DFT results

crystal; space group; system; theory; vacancy-induced change in total magnetic moment [μB]
LaIr2O6; P-31m; V_O⁰; r²SCAN; 0.00